First-principles data

| formula | symmetry | case | theory | remark | result |
|---|---|---|---|---|---|
| aluminum nitride | - | zinc incorporated on the aluminum sublattice adjacent to interstitial hydrogen, lowest formation energy configuration for each q | HSE06 | the pair may not be bound; not checked against measurements | defect level E(0/-2) − E$_{v}$, hydrostatic strain with ΔV/V₀ = -1.5% 4.056 eV; defect level E(0/-2) − E$_{v}$, hydrostatic strain with ΔV/V₀ = +1.5% 4.053 eV; CTL (0/-2) referenced to the valence band edge, -2% in-plane biaxial strain on (001) 4.229 eV; CTL (0/-2) referenced to the valence band edge, +2% in-plane biaxial strain on (001) 3.849 eV; thermodynamic transition level (0/-2) relative to the valence band maximum, uniaxial stress along [100] giving -1% strain, energetically preferred orientation 4.092 eV; thermodynamic transition level (0/-2) relative to the valence band maximum, uniaxial stress along [100] giving +1% strain, energetically preferred orientation 4.017 eV |
| silicon | - | tellurium substitutional, lowest formation energy configuration for each q | HSE06 | - | defect level E(+2/+1) − E$_{v}$, hydrostatic strain with ΔV/V₀ = -1.5% 0.711 eV; defect level E(+2/+1) − E$_{v}$, hydrostatic strain with ΔV/V₀ = +1.5% 0.732 eV; CTL (+2/+1) referenced to the valence band edge, -2% in-plane biaxial strain on (001) 0.582 eV; CTL (+2/+1) referenced to the valence band edge, +2% in-plane biaxial strain on (001) 0.541 eV; (+2/+1) charge transition level above the VBM at -1% strain under uniaxial stress along [110] 0.637 eV; (+2/+1) charge transition level above the VBM at +1% strain under uniaxial stress along [110] 0.676 eV |
| polar orthorhombic hafnia | Pca2$_{1}$ | oxygen vacancy, lowest formation energy configuration for each q | HSE06 | the supercell may bias an open shell's anisotropy; its two charges lie on unlike sites or axes; not checked against measurements | defect level E(+2/+1) − E$_{v}$, hydrostatic strain with ΔV/V₀ = -1.5% 3.682 eV; defect level E(+2/+1) − E$_{v}$, hydrostatic strain with ΔV/V₀ = +1.5% 3.758 eV; CTL (+2/+1) referenced to the valence band edge, -2% in-plane biaxial strain on (001) 3.497 eV; (+2/+1) charge transition level above the VBM at -1% strain under uniaxial stress along [100] 3.702 eV; (+2/+1) charge transition level above the VBM at +1% strain under uniaxial stress along [100] 3.743 eV |